{"compound": "As2O3", "system": "As-site Si (Si_As) (site 2 of 2) in a sheet, 1 out of 8", "method": "HSE06", "substitution energy [eV]": -1.4}
{"compound": "pyrite-type N2Pd", "system": "Pd-site Pt (Pt_Pd), 1 out of 16", "method": "r2SCAN", "remark": "doubtful", "substitution energy [eV]": 0.6}
{"compound": "TaCrGaC", "space_group": "P-3m1", "system": "Si substituting for C (next to 6 Cr), 1 in 8", "method": "r2SCAN", "remark": "doubtful: the cells may be in different spin or electronic states, so their differences needn't come from the stated change", "substitution energy [eV]": 0.7}
{"compound": "chalcopyrite As2GeZn", "system": "Ge-site Ni (Ni_Ge), 1 out of 8", "method": "PBEsol", "remark": "doubtful", "substitution energy [eV]": 1.0}
{"compound": "Au3CuSn4", "space_group": "P-3m1, #164", "system": "Sn-site Sb (Sb_Sn) (site 1 of 4), 1 out of 24", "method": "SG4", "remark": "doubtful: it includes the strain energy of another functional's geometry", "substitution energy [eV]": 0.3}
{"compound": "BiHInRb", "space_group": "R3m, #160", "system": "Bi-site Sb (Sb_Bi), 1 out of 8", "method": "HSE06", "substitution energy [eV]": -0.3}
{"compound": "Cd3Hg5Se8", "space_group": "Pm", "system": "Zn substituting for Cd (site 1 of 3), 1 in 6", "method": "r²SCAN+D4", "substitution energy [eV]": -0.1}
{"compound": "trigonal GeSb4Te7", "system": "Sb-site Y (Y_Sb) (site 1 of 2), 1 out of 12", "method": "rVV10", "remark": "doubtful", "substitution energy [eV]": -2.9}
{"compound": "La4Rh", "space_group": "I4_1/amd, #141", "system": "La-site Ca (Ca_La), 1 out of 24", "method": "PET-OMat-S (machine-learned potential)", "substitution energy [eV]": 0.2}
{"compound": "Hg2Te3Zn", "space_group": "I-4m2, #119", "system": "Te-site Sb (Sb_Te) (next to 4 Hg), 1 out of 15", "method": "r2SCAN", "substitution energy [eV]": 1.1}
{"compound": "c-Zr3N4", "space_group": "I-43d", "system": "In substituting for Zr, 1 in 12", "method": "PBEsol", "substitution energy [eV]": 6.1}
{"compound": "GaOTi3", "space_group": "Cmcm, #63", "system": "Ti-site Nb (Nb_Ti) (site 2 of 2), 1 out of 18", "method": "PBEsol", "substitution energy [eV]": 0.9}